Calculations on a Ga vacancy near the SiO2/GaN(1-100) interface (0.6 Å from interface 2 on the GaN side, at a site with 3 N and 1 O nearest neighbours) with HSE06 hybrid DFT (remark: one site in one model; a metastable level; includes a wider rearrangement of the stack; the carrier is trapped on other atoms nearby; not converged with the cell's size; this method missed its lab check) yield a (+3/+2) charge transition level above the VBM of GaN of 1.09 eV, a depth of the (+3/+2) level below the GaN conduction band minimum of 2.12 eV, a thermodynamic transition level ε(+3/+2) relative to the valence band maximum of amorphous SiO2 of 2.36 eV, a depth of the (+3/+2) defect level below the conduction band edge of amorphous SiO2 of 5.11 eV, a (+2/+1) charge transition level above the VBM of GaN of 0.63 eV and a depth of the (+2/+1) level below the GaN conduction band minimum of 2.58 eV. Calculations on substitutional Si on the N site near the interface of Si3N4 on the polar faces of GaN (Si3N4/GaN interface 1, gallium-polar (0001) orientation of the GaN, 3.9 Å into the GaN) with TASK (remark: one site in one model; a metastable level in HSE06; includes a wider rearrangement of the stack; the same calculation in HSE06 missed its lab check) yield a (+2/+1) charge transition level above the VBM of GaN of 2.18 eV and a (+1/0) charge transition level above the VBM of GaN of 1.80 eV.